Computed values

[PBEsol ΔSCF on r²SCAN+rVV10 geometries] clean TiN(100) slab, surface Ti atom (bonded to 5 N, and to O of the adsorbate; 0.3 Å above the adsorbate-free surface's top heavy atom; one of 3 alike) beside the adsorbed product of the step RuO4 → RuO3* + O*, adsorbed at an areal density of 0.86/nm² (remark: its lab check passed, but had no case like this; may be in another magnetic state; the product may have lower forms): titanium 2p3/2 core-electron binding energy shift (ΔCEBE) from the same level in the substrate = 0.43 eV
[RPBE ΔSCF on r²SCAN+rVV10 geometries] bare C54-TiSi2(001), surface Ti atom (bonded to H and 8 Si, and to C and Al of the adsorbate; 0.1 Å above the adsorbate-free surface's top heavy atom) beside intact adsorbed AlEt3, coverage 0.64 per nm² (remark: its lab check passed, but had no case like this; the thin slab distorts; the surface is metastable, as it has a lower form): titanium 2p3/2 core-electron binding energy shift (ΔCEBE) from the same level in the substrate = 0.65 eV